DFT results

* reaction Ti(CH3CH(CH3)O)2* → Ti(CH3CH(CH3)O)* + CH3CH(CH3)O* on Si/Ti-terminated C54-TiSi2(131) (axes a < b < c): r2SCAN+rVV10//rev-vdW-DF2 (remark: this method puts whole depositions too far uphill) energy of reaction with all species adsorbed separately 1.11 eV
* amorphous mixed oxide of indium, gallium and zinc in the atomic proportions 1:4:1, Zn atom (neighbours O at 1.88, 1.97, 2.01 and 2.09 Å; nearest metal Zn at 2.83 Å), melt-quench model no. 4, without defects: r2SCAN (remark: not checked against measurements; a learned potential made the glass) initial-state Zn 1s core-level shift (CLS) from the mean Zn binding energy in the defect-free film -0.08 eV
* amorphous mixed oxide of indium, gallium and zinc in the atomic proportions 5:1:3, O atom (bonded to 4 In; to 3 In and 1 Zn without the defect; 4.00 Å from the defect) at an O vacancy (charge +2; the missing O was bonded to 2 In and 2 Zn; nearest metals In at 2.1 Å, Zn at 2.4 Å, In at 2.6 Å, Zn at 2.8 Å and Zn at 2.8 Å): r2SCAN (remark: such values missed their lab check; a learned potential made the glass; includes a lasting rearrangement of the glass; the sign means little, as η is near 1) ¹⁷O NMR quadrupolar coupling parameter C_Q 2.52 MHz, η (EFG) 0.98
* Ga-Zn-O in the amorphous phase (Ga:Zn at. ratio 5:1), Ga atom (bonded to 5 O; to 4 O without the defect; 1.77 Å from the defect) at an O vacancy (charge +2; the missing O was bonded to 3 Ga; nearest metals Ga at 1.8 Å, Ga at 2.0 Å, Ga at 2.4 Å, Ga at 3.2 Å and Ga at 3.2 Å): HSE06 on r2SCAN geometries (remark: such values missed their lab check; a learned potential made the glass) ⁷¹Ga QCC (C_Q) -6.4 MHz
* H-covered InN(0001), reaction AlCH3(g) → AlCH3* (adsorption of a growth species), H on three top atoms in four, 1.30 nm² cell: rev-vdW-DF2//r2SCAN+rVV10 (remark: not checked against measurements) adsorption energy (negative values indicate binding) -2.77 eV
* IrTa [Pmma], (100)-oriented single crystal, current direction [010], completely diffuse boundary scattering at the surfaces: PBEsol + a Boltzmann size-effect model (remark: not checked against measurements; its bulk resistivity comes from a calculation that missed its lab check; the lattice has imaginary phonons at 295 K in one or more functionals) 295 K resistivity of a 5 nm-thick film 28.0 micro-ohm cm, 295 K resistivity of a 10 nm-thick film 26.5 micro-ohm cm, 295 K resistivity of a 20 nm-thick film 25.7 micro-ohm cm
* B-doped silica glass with B/Si = 4/15 (simulated as Si30B8O72), one CO2 molecule, at one cell's bottleneck, in a ring of 9 Si, 1 B and 10 O atoms, centred 1.81 Å from the nearest atom of the undisturbed glass, closest contact C to O 2.49 Å: r2SCAN+rVV10 (remark: not checked against measurements; the glass is a bond-switching model) Ea for permeation (highest transition state on the easiest route through the glass vs. the free gas) 0.53 eV, energy barrier for diffusion along the easiest path through the glass (highest point minus lowest-energy site) 1.06 eV, change in the permeation barrier due to zero-point motion 0.04 eV
* amorphous Al2O3 on amorphous InGaZnO4, O atom (bonded to 2 Al at 1.77 to 1.79 Å and 1 In at 2.01 Å; bonded to the added In; 0.7 Å into the amorphous Al2O3 from the interface) at In on Al's site (charge 0; 1.4 Å into the amorphous Al2O3 from the interface) in a stack: r2SCAN ΔSCF on HSE06 geometries (remark: atoms' shifts narrowly missed their lab check; one small model of the interface; includes a wider rearrangement of the stack; atoms move off their sites) O 1s chemical shift relative to the same atom in the absence of the defect -0.19 eV
* splitting of chemisorbed AlCl2F into adsorbed AlClF and a chlorine adatom on Al-terminated Ni2Al3(10-11): r2SCAN+rVV10//rev-vdW-DF2 (remark: the same calculation in rev-vdW-DF2 missed its lab check) energy barrier for the surface reaction from the adsorbed initial state 0.50 eV, TS energy vs. gas-phase reactant -2.24 eV
* aqueous conversion of [V(C2H5NO2)(OH)(H2O)4]²⁺ (octahedral, triplet, ligand bound by 1 carboxyl O, protonated at amine N) to [V(C2H4NO2)(H2O)4]²⁺ (octahedral, triplet, ligand bound by 1 amine N and 1 carboxyl O), balanced by liquid water; ligand, in any protonation state: glycinate: r2SCAN-D4/SMD//B3LYP-D4 with no outer waters (remark: not checked against measurements) change in standard Gibbs free energy at 25 °C 23.4 kJ mol⁻¹
* polar orthorhombic ZrO2 (space group Pca2_1) with 3.12% of the cations replaced by Si and 3.12% by Ce, zero stress, one Zr30SiCeO64 special quasirandom structure (SQS): LDA average clamped static dielectric constant 26.0, static dielectric constant for E ∥ a (long axis), clamped cell 21.6, clamped static relative permittivity along b 27.7, static dielectric tensor component ε33 at fixed strain, with 3 along the polar axis c 28.7
* orthorhombic antimony selenide [Pnma], interstitial Cu: HSE06 (remark: a lower state may be missing; less sure for a partly filled d or f shell; this method missed its lab check) (+1/−1) charge transition level above the VBM 1.20 eV, (+1/−1) charge transition level below the CBM 0.24 eV
* Mn substituting for Ti at the coincidence interface of C54 TiSi2(001) with bcc Ta(110), one solute atom per 1.18 nm², matched at 6:15 surface cells, rotated by 10.7°, Ta strained by 1.6% and 0.2%, with a the shortest axis and c the longest: PBEsol (remark: the same calculation in r2SCAN missed its lab check; an idealized interface, with no sites tried inside the Ta; the conductor would break within itself first) Rice-Wang change in cleavage work per impurity atom (negative when embrittling), impurity left on the TiSi2 side of the cleaved interface 0.28 eV
* 4H-silicon carbide [P63mc], Al substitutional on Si next to an Al substitutional on Si, Si_k–Si_k site pair, M(q = 0) = 2 μ_B, M(q = -1) = 1 μ_B, with the q = -1 state metastable: r2SCAN (remark: the spin is unsure; a lower electronic state was found; such barriers missed their lab check, and real ones can be far lower) Eb,p (classical, CC diagram, q = -1 before capture) 0.00 eV, Marcus barrier for hole capture in charge state -1 0.00 eV
* gaseous PdH(hfac), name: (hexafluoroacetylacetonato)hydridopalladium: B2GP-PLYP-D3(BJ)//ωB97X-D3(BJ) (remark: not checked against measurements) adiabatic ionisation energy to the rearranged cation 7.60 eV, vertical electron affinity EA_v 2.12 eV, electron affinity E(optimized neutral) − E(optimized anion) 2.51 eV, VDE (anion) 3.21 eV
* wurtzite zinc oxide, Br substitutional on O, defects of charge +1 at 1×10²⁰ cm⁻³, no scattering by free electrons or holes, mean over crystal directions: PBEsol (partly with r2SCAN force constants) + T-matrix and Boltzmann transport (remark: the same calculation in r2SCAN missed its lab check on dopants that give free carriers; the defect's scattering is probably a little low) lattice thermal conductivity at 300 K with defect scattering from force-constant changes only 34.2 W/(m K)